Q: What does LDA give for YSc$_4$InN$_6$ [P$\bar{3}$m1, #164] (remark: doubtful: the gap is so narrow that the bands may be inverted)?
A: The hole effective mass m$_h$* harmonically averaged over directions is 0.387 m_0.